DFT results

ScInGa2O6 (R3, rhombohedral) (-3.6% uniaxial strain parallel to [1-100]) was studied in DFT-PBEsol, where its strain energy per atom equals 10.38 meV per atom and its uniaxial normal stress (compression negative) equals -8.308 GPa.
Within rigid-ion Morse (force field), zinc metastannate (ZnSnO3) (C2/m, monoclinic) (+2% axial strain along [010] at fixed cross-section) is found to have a strain energy per atom of 4.362 meV per atom and a uniaxial normal stress (compression negative) of 5.650 GPa.
Mg2ZnO3 (C2/m, monoclinic) (-3% equibiaxial strain in (001)) was studied in DFT-PBEsol, where its strain energy per atom equals 19.66 meV per atom and its half-trace of the in-plane stress tensor (compression negative) equals -11.38 GPa.
WTi3O8 (C222, orthorhombic) (+1.5% equibiaxial strain in (010)) was studied in SevenNet-l3i5 (machine-learned potential), where its strain energy per atom equals 3.960 meV per atom and its half-trace of the in-plane stress tensor (compression negative) equals 3.479 GPa.